Simulation summary

| formula | space group | system | functional | remark | result |
|---|---|---|---|---|---|
| YAgCuIn intermetallic | No. 216 | - | HSE | doubtful: it includes the strain energy of another functional's geometry | formation energy -0.40 eV/atom |
| barium zinc molybdenum oxide (Ba2ZnMoO6) | No. 225 | - | mBJ | - | calculated smallest direct gap 3.161 eV |
| C14H9I | Pnma | at 3 GPa | rVV10 | doubtful | hole mass (harmonic mean over directions) 1.972 m_e |
| V2ZrPd4Ge2Si2 | Immm | on the lattice of Hf2ZrPd4Ge2Si2 | GGA-PBEsol | - | density of states within about 0.4 eV of the Fermi level 0.687 states/eV per atom |
| CBrN | P4/nmm | at 0.5 GPa | DFT-LDA | - | lowest optical phonon at the zone centre (negative if imaginary) 71.10 cm⁻¹ |
| γ-tungsten oxide (W18O49) | - | -0.75% (001) biaxial strain | r²SCAN | - | density of states within about 0.4 eV of the Fermi level 0.187 states/eV per atom; mean in-plane stress, positive in tension -3.917 GPa |
| CoCr6Nb2NiZr2 | No. 10 | - | r²SCAN | - | density 7.889 g/cm³; mean distance to the nearest neighbour 2.527 Å; lattice constant a 5.030 Å; lattice constant b 4.808 Å; lattice constant c 6.960 Å; β of the conventional cell 93.90 ° |
| gold aluminum tin selenide (AuAlSnSe4) | No. 82 | - | r2SCAN0 | - | onset of strong absorption (10 per μm) 2.967 eV; reflectance at 589 nm 22.81 %; refractive index at 589 nm 2.829; extinction coefficient at 589 nm 0.000; refractive index at 193 nm 2.288; extinction coefficient at 193 nm 1.558 |